First-principles data

According to r²SCAN, YTaN2 (P3m1) (P3m1 order with 25% unlike pairs) has a ΔEf of -1.5 eV atom⁻¹. At the LDA level, Ta5Nb4 (I4/mmm) (remark: doubtful: it includes the strain energy of another functional's geometry) shows a ΔEf of 0.0 eV atom⁻¹. According to LAK, trigonal Ca2PdAu3Al2 (No. 156) (remark: doubtful: it includes the strain energy of another functional's geometry) has a ΔEf of -0.6 eV atom⁻¹. At the PET-OMat-S (machine-learned potential) level, tetragonal AlW7 (No. 123) shows a ΔEf of 0.1 eV atom⁻¹. According to GGA-PBEsol, BaCa2ZnSnSiO8 (P3) has a ΔEf of -2.5 eV atom⁻¹. According to r²SCAN, orthorhombic Ti3CrN2 (No. 74) (remark: doubtful) has a ΔEf of -1.2 eV atom⁻¹. According to GGA-PBEsol, KAlTe2 (Cccm) has a ΔEf of -0.7 eV atom⁻¹. According to PET-OMat-S (machine-learned potential), hexagonal HfW2AlC2 (No. 194) has a ΔEf of -0.4 eV atom⁻¹. According to HSE, orthorhombic LaZr2Si (No. 63) has a ΔEf of -0.5 eV atom⁻¹. According to mBEEF, tetragonal La3V2O7 (No. 139) (remark: not the ground state; doubtful: it includes the strain energy of another functional's geometry) has a ΔEf of -3.3 eV atom⁻¹. At the HSE level, Li2RaTiSe4 (I-42m) shows a ΔEf of -1.5 eV atom⁻¹. According to GGA-PBEsol, orthorhombic Ta3W3Mo2 (No. 71) has a ΔEf of -0.1 eV atom⁻¹. At the GGA-PBEsol level, tetragonal Ti2Co2Cu2PbAl (No. 115) shows a ΔEf of -0.2 eV atom⁻¹. At the PET-OMat-S (machine-learned potential) level, orthorhombic YZn2Ga (No. 63) shows a ΔEf of -0.5 eV atom⁻¹. At the PBEsol+D3 level, monoclinic In3Ga4SbAs6 (No. 8) (remark: doubtful: it includes the strain energy of another functional's geometry) shows a ΔEf of -0.2 eV atom⁻¹. According to r²SCAN, ZnGd3O (R-3m) has a ΔEf of -1.3 eV atom⁻¹.